DFT results

Q: What does DFT (r2SCAN) give for an O atom (bonded to 1 Ga and 2 Zn; 2.99 Å from the defect) at an O vacancy holding one H (charge -1; as H on metal; the missing O was bonded to 1 Ga and 3 Zn; nearest metals Zn at 2.0 Å, Ga at 2.0 Å, In at 2.1 Å, Zn at 2.8 Å and Ga at 2.9 Å) in melt-quenched amorphous InGaZnO<sub>4</sub> (quench rate 3 K/ps) (remark: such values missed their lab check; a learned potential made the glass; metals trap two of the electrons, and in HSE06 such forms are almost never as stable as charge +1)?
A: The NQCC C_Q for ¹⁷O is 3.71 MHz and the electric field gradient asymmetry parameter is 0.52.